Simulation summary

Formula, Space group, Theory, Calculated band gap [eV]
AgAlSiTe4, "I-4, No. 82", HSE06, 1.22
Cs2PbHgF6, "Fm-3m, No. 225", HSE06, 3.55
ThCoGeH2, P-6m2, r²SCAN+rVV10, 0.00
Y3BiO4Cl4, R3m, r²SCAN+rVV10, 3.82
Ag3SCl, R32, HSE06, 1.53
rubidium hexabromoplatinate(IV), "P-3m1, No. 164", HSE06, 2.29
MnTcO3, "Pnma, No. 62", HSE06, 2.08
mercurous sulphate, "P2/c, No. 13", HSE06, 3.19
Hf4Al3, "P6/mmm, No. 191", PBE, 0.00
FeCoRh2, Fm-3m, r2SCAN, 0.00
LiCaSb, "Pnma, No. 62", r²SCAN+rVV10, 0.94
trilithium niobate, "P21/m, No. 11", HSE06, 6.80
BaAl2Te4, "I422, No. 97", HSE06, 2.24
Na3LiGe2O6, C2/m, an optimally tuned hybrid with spin-orbit coupling, 6.68
InThNSe2, "P21/m, No. 11", an optimally tuned hybrid with spin-orbit coupling, 1.10
actinium(III) iodide, "P63/m, No. 176", HSE06, 3.75